DFT results

[GGA-PBE] Ga2Co (001) surface (P4/mmm), 5.7 Å thick: average nearest-neighbor distance = 2.525 Å, separation of the film's two opposite outermost atomic planes = 3.169 Å, smallest interatomic separation = 2.525 Å
[GGA-PBE] magnesium (0001) surface (R-3m), 13.1 Å thick: average nearest-neighbor distance = 3.184 Å, separation of the film's two opposite outermost atomic planes = 10.45 Å, smallest interatomic separation = 3.184 Å
[GGA-PBEsol] rhombohedral nickel carbide (10-10) surface, 5.2 Å thick: average nearest-neighbor distance = 1.798 Å, separation of the film's two opposite outermost atomic planes = 3.848 Å, smallest interatomic separation = 1.760 Å
[GGA-PBE] Y3C2I (11-20) surface (P-3m1), 3.7 Å thick: average nearest-neighbor distance = 2.408 Å, separation of the film's two opposite outermost atomic planes = 2.879 Å, smallest interatomic separation = 2.204 Å